Calculations on SmMn<sub>4</sub>Al<sub>8</sub> (space group I4/mmm) with DFT (r2SCAN) (remark: With all its spins parallel, the crystal lies 14 meV per spin above this order in r2SCAN, which is far less than in the model. So its spins don't follow the model, and none of these values can be relied on) yield a Neel temperature without 4f moments of 636 K, a mean field temperature without 4f moments of 893 K, a Curie Weiss temperature without 4f moments of -817 K and a slowest magnon speed of 48 km/s.
Calculations on Pr<sub>2</sub>Mn<sub>3</sub>Sb<sub>4</sub>S<sub>12</sub> (space group P-1) with DFT (r2SCAN) yield a Neel temperature without 4f moments of 58 K.
With DFT (r2SCAN), we obtain for BaNdFe<sub>2</sub>O<sub>5</sub> (space group P4/mmm) a Neel temperature without 4f moments of 536 K, a mean field temperature without 4f moments of 804 K, a Curie Weiss temperature without 4f moments of -180 K, a magnon bandwidth of 133 meV and a fastest magnon speed of 25 km/s.
Calculations on PrCoSi (space group P4/nmm) with DFT (r2SCAN) (remark: With all its spins parallel, the crystal lies 9.2 meV per spin above this order in r2SCAN, which is far less than in the model. So its spins don't follow the model, and none of these values can be relied on) yield a Neel temperature without 4f moments of 50 K, a mean field temperature without 4f moments of 80 K, a Curie Weiss temperature without 4f moments of -94 K, a magnon bandwidth of 453 meV, a fastest magnon speed of 120 km/s and a slowest magnon speed of 48 km/s.
With DFT (r2SCAN), we obtain for ErMn4Al8 (space group I4/mmm) (remark: With all its spins parallel, the crystal lies 26 meV per spin above this order in r2SCAN, which is far less than in the model. So its spins don't follow the model, and none of these values can be relied on) a Neel temperature without 4f moments of 737 K and a slowest magnon speed of 54 km/s.
With DFT (r2SCAN), we obtain for ErCr<sub>4</sub>Al<sub>8</sub> (space group I4/mmm) a Neel temperature without 4f moments of 1700 K and a fastest magnon speed of 130 km/s.